Calculated properties

compound	symmetry	case	functional	remark	result
a-Si₃N₄ slab terminated by NH₂ (4.3 nm⁻²) and NH (4.3 nm⁻²)	-	reaction [C5HF6O2]* + Hf(NMe2)4 → NMe2* + [C5HF6O2]Hf(NMe2)3 (Hf(NMe2)4 = tetrakis(dimethylamido)hafnium) at a full inhibitor layer of hexafluoroacetylacetone (enol) (bound by Hhfac + NH2* → C5HO2F6* + NH3; 1.7 per nm²), 1.16 nm² surface unit cell, gas-phase pressure of 10 Pa	transition-state theory on optB88-vdW//r2SCAN+rVV10	not checked against measurements; its edge-sharing tetrahedra may be unusually reactive; one patch of a glass that a learned potential made; the slab has a lower form; with estimated vibrations	log10 of the forward rate constant from the adsorbed state (s⁻¹) at 250 °C -11.5
amorphous Al2O3 with 7.2 OH per nm²	-	tricarbonyl(cycloheptatriene)molybdenum adsorbed on a full inhibitor layer of ethanol (bound by EtOH + OH* → C2H5O* + H2O; 5.4 per nm²), less one molecule per cell,, 1.11 nm² cell, gas at 10 Pa	transition-state theory on rev-vdW-DF2//r2SCAN+rVV10	not checked against measurements; one patch of a glass that a learned potential made; the slab has a lower form; with estimated vibrations	log10 θeq of the intact molecule at 250 °C, neglecting reactions -7.5
tetragonal perovskite BaTiO₃	-	lanthanum replacing titanium	r2SCAN with HSE06 band edges + a polaron self-interaction correction	the perfect host is probably unstable at 0 K; this method missed its lab check on levels	ZPL position for electron capture by a center of charge 0 2.90 eV; Franck-Condon shift dFC for capture of an electron by a center of charge 0 1.09 eV; mean energy of the phonons coupled to electron capture by a center of charge 0 56 meV; lower bound on the electron–phonon coupling strength (Huang–Rhys S) for electron capture at defect charge 0 19.5; configuration-coordinate crossing-point barrier for electron capture by the 0 charge state 0.75 eV; PL band width W(300 K) for electron capture by the 0 state 0.65 eV
CCC on Ni/Si-terminated NiSi(111)	-	-	r2SCAN+rVV10//rev-vdW-DF2	the same calculation in rev-vdW-DF2 missed its lab check	formation energy referenced to gas-phase CH₄ and H₂ 5.63 eV
gas-phase dissociation GaMe2(nBu) → GaMe2 + nBu	-	-	ωB97M-V//ωB97X-D3(BJ)	not checked against measurements	BDE at 0 K 3.07 eV
ZnInGaO₄	R3m	boron replacing indium, ordered structure, neutral defect, B relaxed off-site, resembling an interstitial–vacancy pair, defect concentration 1×10²⁰ cm⁻³, directionally averaged	r2SCAN + T-matrix and Boltzmann transport	this method missed its lab check; the real, disordered material conducts heat much less well	κL (300 K, boundary MFP 20 nm) 4.50 W/(m K); κL (300 K, boundary MFP 100 nm) 7.19 W/(m K); κL (300 K, boundary MFP 1000 nm) 11.7 W/(m K)
a-InGaZnO (In:Ga:Zn = 2:1:3)	-	O atom (neighbours Zn at 1.92 Å (which has 4 O), Zn at 1.93 Å (4 O), Zn at 1.94 Å (3 O), Zn at 2.11 Å (5 O); 5.51 Å from the defect) at an O vacancy (charge +1; the missing O was bonded to 3 In and 1 Zn; nearest metals In at 2.3 Å, In at 2.4 Å, Zn at 2.5 Å, In at 2.8 Å and Ga at 3.0 Å)	HSE06 on r2SCAN geometries	not checked against measurements; a learned potential made the glass; this form is never the stable one in HSE06	isotropic ¹⁷O hyperfine constant a_iso -35.7 MHz; smallest-magnitude principal component of the oxygen-17 hyperfine interaction -25.5 MHz; ¹⁷O hyperfine tensor eigenvalue of second-largest magnitude -25.7 MHz; largest-magnitude ¹⁷O A-tensor principal component -56.0 MHz
gaseous PH(iPr)	-	name: hydrido(isopropyl)phosphorus	B2GP-PLYP-D3(BJ)//ωB97X-D3(BJ)	not checked against measurements	ionisation energy (vertical) 8.58 eV; AIE (cation rearranges) 7.80 eV; EA_v 0.85 eV; adiabatic electron affinity 0.94 eV; vertical electron detachment energy of the anion 0.95 eV
clean TiN(100) surface	-	reaction [C2H6N]* + Ru(PhEt)(Et-chd) → [C2H6N]Ru(PhEt)* + Et-chd (Ru(PhEt)(Et-chd) = (1-ethyl-1,4-cyclohexadiene)(ethylbenzene)ruthenium) at a full inhibitor layer of bis(dimethylamino)dimethylsilane (bound by SiMe2(NMe2)2 → SiC4H12N* + C2H6N*; 1.1 per nm²), lateral cell area: 1.78 nm²	optB88-vdW//r2SCAN+rVV10	not checked against measurements; a spectator ligand has slipped on or left its metal	overall reaction energy, separated reactants to separated products 0.21 eV
an intermediate of the gas-phase reaction MoCl5 + Si(NH2)3 → MoCl4 + SiCl(NH2)3	-	triplet, with both the old and the new bonds, off the path; second reactant: a molecular model of a K centre, which is a threefold Si with an unpaired electron; surface modeled: silicon nitride	ωB97X-D3(BJ)	-	Mo-Cl bond length (bond that breaks during the reaction) 2.41 Å; MBO of the Mo–Cl bond that breaks in the reaction 0.61; Si–Cl distance (bond formed in the reaction) 2.25 Å; Mayer bond order of the Si–Cl bond formed in the reaction 0.67
gas-phase dissociative electron attachment e⁻ + TiCpH2 → TiH2 + Cp⁻	-	-	PBE0-D3(BJ)//ωB97X-D3(BJ)	not checked against measurements	thermochemical reaction threshold ΔE(0 K) 2.30 eV
an isolated pair of neutral H and K atoms	-	lowest electronic state found, spin-unrestricted	scalar-relativistic CCSD(T)	less sure, as one determinant describes the pair poorly; unlike r2SCAN's	net number of unpaired electrons at 0.25 Å 0.00
O vacancy near the interface of a HfO₂ and SiO₂ bilayer on Si(110), HfO₂ outermost	-	0.3 Å into the amorphous SiO2 from interface 1, the upper (110) face of Si against SiO2, total charge 0, reaction: Si-Si + H2 → Si-H + H-Si	RPBE + transition-state theory with a kT/h prefactor	one path at one site in one model; not checked against measurements	common logarithm of the forward rate coefficient in s⁻¹, with zero-point correction, at 125 °C -3.4; common logarithm of the forward rate coefficient in s⁻¹, with zero-point correction, at 400 °C 3.5; log10 of the ZPE-corrected reverse rate constant in s⁻¹ at 125 °C -12.8; log10 of the ZPE-corrected reverse rate constant in s⁻¹ at 400 °C -2.0
gaseous WF2	-	name: tungsten difluoride	r2SCAN-D4//ωB97X-D3(BJ)	a ground state's spin is unsure	electronic energy of the quintet relative to the triplet -0.09 eV
bare Cu(111)	-	reaction [CH3O3S]* + HfCp(NMe2)3 → NMe2* + [CH3O3S]Hf(C5H5)(NMe2)2* (HfCp(NMe2)3 = (cyclopentadienyl)tris(dimethylamido)hafnium) at a full inhibitor layer of methanesulfonic acid (bound by MeSO3H → CH3SO3* + ½ H2; 5.4 per nm²), less one molecule per cell,, 1.48 nm² cell	rev-vdW-DF2//r2SCAN+rVV10	not checked against measurements; an unconfirmed saddle; the reference layer relaxed to a lower form	transition-state energy relative to the separated reactants 1.04 eV; activation barrier relative to the adsorbed state 1.77 eV
Al(CH₃)Br₂* dissociation to Al(CH₃)Br* + Br* at the (111) surface of molybdenum	-	-	RPBE//rev-vdW-DF2	this method puts whole depositions too far uphill	energy of reaction with all species adsorbed separately -0.29 eV
L1₂-ordered Pt₃Ag	-	r2SCAN lattice parameters and atomic positions	r²SCAN	-	ballistic conductance per unit area across the (001) plane 1.07 ×10¹⁵ S/m²; ballistic conductance per unit area across the (110) plane 1.07 ×10¹⁵ S/m²; ballistic conductance per unit area across the (111) plane 1.04 ×10¹⁵ S/m²
O vacancy near the monoclinic-HfO₂(001)/amorphous-SiO₂ interface	-	0.2 Å into the monoclinic HfO2 from interface 1, at a site bonded to 2 Hf + 1 Si	HSE06	one site in one model; a metastable level; this method missed its lab check; includes rebonding	ε_opt(+1→0) above the m-HfO₂ VBM 4.50 eV; E(q = 0, geometry of q = +1) − E(q = 0, relaxed geometry) 1.84 eV; ε_opt(0→+1) above the m-HfO₂ VBM 0.95 eV; E(q = +1, geometry of q = 0) − E(q = +1, relaxed geometry) 1.71 eV; mass-weighted atomic displacement on charge capture or emission, ΔQ (+1/0) 6.8 amu^½ Å
CH₂ adsorbed on Ir(111) already carrying 7.8 CO adsorbates per square nanometre	-	simulation cell of 1.03 nm² in the surface plane	RPBE//rev-vdW-DF2	the same calculation in rev-vdW-DF2 missed its lab check on clean surfaces; the layer rearranges into a higher form than its reference, and a lower one may exist; an adsorbed state may be short-lived	shift in adsorption energy vs. the clean surface (positive if weaker) 0.70 eV
a-InGaZnO (In:Ga:Zn = 3:1:2)	-	O atom (bonded to 1 In, 1 Ga and 1 Zn; 2.72 Å from the defect) at interstitial H (charge -1; as H on metal; nearest metals Zn at 1.6 Å, Zn at 1.7 Å, Ga at 3.1 Å, In at 3.3 Å and In at 3.3 Å)	r²SCAN	such values missed their lab check; a learned potential made the glass; usually not the lowest form at this charge	C_Q (e²qQ/h) of ¹⁷O -4.64 MHz; quadrupolar asymmetry parameter ηQ 0.88
N dangling bond (backed by two Si) near the interface of SiO2 on Si3N4 (model 2)	-	5.1 angstroms inside the Si₃N₄ (amorphous) from interface 1	r²SCAN	one site in one model; the glass itself may hold the carrier; the same calculation in HSE06 missed its lab check	trap energy ET − EV for the 0/-1 transition, with respect to the a-Si₃N₄ valence band 0.52 eV
Al(N(CH₃)₂)(CH₃O)(ad) dissociation to Al(CH₃O)(ad) + N(CH₃)₂(ad) over Al₃Ta(110) (Al termination)	-	-	rev-vdW-DF2	this method puts whole depositions too far uphill	energy of reaction with all species adsorbed separately 0.47 eV
disordered RuO₂ layer on Ru(0001), with 3.8 OH per nm² (a model of ruthenium's native oxide)	-	reaction [C4H9S]* + Ru(tmm)(CO)3 → [C4H9S]Ru(tmm)(CO)2* + CO (Ru(tmm)(CO)3 = tricarbonyl(trimethylenemethane)ruthenium) at a full inhibitor layer of butanethiol (bound by BuSH + OH* → C4H9S* + H2O; 3.8 per nm²), less one molecule per cell,, lateral cell area: 1.57 nm²	optB88-vdW//r2SCAN+rVV10	not checked against measurements; an unconfirmed saddle; its electronic state is in doubt; one patch of a glass that a learned potential made; the reference layer relaxed to a lower form	transition-state energy relative to the separated reactants 1.19 eV; activation barrier relative to the adsorbed state 1.92 eV
low quartz (SiO₂)	-	native oxygen interstitial, charge -2, C1 symmetry, local vibrational mode: the only one, mainly a stretch of Si-O, in a phonon gap	PBEsol at r2SCAN's lattice	its lab check passed, but had no case like this; may lie within the host's longitudinal optical band	harmonic vibrational frequency (72-site supercell, single k-point) 895 1/cm
hydroxylated monoclinic HfO₂ (1̄11) facet with 2.3 terminal OH and 2.3 μ-OH groups per nm²	-	O atom (bonded to H and P; donating an H bond to O; O-P 1.55 Å) of intact adsorbed BuPO3H2, surface coverage 0.76 nm⁻²	r2SCAN ΔSCF on r2SCAN+rVV10 geometries	its lab check passed, but had no case like this; at best metastable, as a reacted form is lower	EB(O 1s) (adsorbate-free surface E_vac = 0, calibrated to one experimental line) 537.38 eV; O 1s chemical shift referenced to the substrate's own O 1s line 2.18 eV; initial-state part of BE(O 1s) − BE(substrate O 1s) 0.60 eV; final-state component of the O 1s CLS (referenced to the substrate line) 1.58 eV
ZrO₂:Al,F (antipolar Pbca, Al = 12.5% of cations, F = 6.25% of anions)	-	unstressed, disorder represented by a single Zr₂₈Al₄O₆₀F₄ quasirandom cell	r2SCAN+rVV10	not checked against measurements	smallest of the three pseudocubic lattice parameters 5.023 Å; bpc (apc ≤ bpc ≤ cpc) 5.064 Å; largest of the three pseudocubic cell lengths 5.236 Å
the gas-phase reaction AlEt3(SMe2) → AlEt3 + Me2S	-	-	a collision-limit estimate on r2SCAN-D4//PBE0-D3(BJ)	not checked against measurements	upper limit of log10 k∞ (k∞ in s⁻¹) at 200 °C 10.1; upper limit of log10 k∞ (k∞ in s⁻¹) at 300 °C 11.5; upper limit of log10 k∞ (k∞ in s⁻¹) at 400 °C 12.5
gas-phase dissociation EtCpH → C7H9 (SMILES C[CH]C1=CC=CC1) + H	-	parent molecule: 1-ethylcyclopentadiene	ωB97M-V//ωB97X-D3(BJ)	not checked against measurements	BDE at 0 K 3.34 eV
H/Si(111) (1 ML, on-top sites)	-	ordered monolayer of the alkyne C10H18 (Si-H* + R-C≡CH → Si-CH=CHR*, R = octyl), 2-molecule cell, 3.13 molecules/nm²	rev-vdW-DF2	this kind of calculation missed its lab check; such changes were mostly too negative	change in work function after coating, taken as the vacuum-level step with band bending neglected -0.91 eV
gallium zinc oxide (amorphous, 5 Ga per 1 Zn)	-	Ga atom (bonded to 5 O at 1.84 to 2.04 Å), quenched structure 2, no defects	r²SCAN	such values missed their lab check; a learned potential made the glass; the sign means little, as η is near 1	NQCC C_Q for Ga-71 -8.5 MHz; quadrupolar asymmetry parameter ηQ 0.90
L12 TaRh₃	-	r2SCAN lattice parameters and atomic positions	HSE06	-	ρ₀λ product (constant mean free path approximation) 11.4 ×10⁻¹⁶ Ω m²
WAl₅ (101̄1)	P6₃22	outer planes as cut: Al/Al/Al/Al at depths of 0.0/0.3/0.6/1.0 Å, number 1 by rising energy of 3 such terminations, which differ deeper down	RPBE//rev-vdW-DF2	not checked against measurements	WF 4.53 eV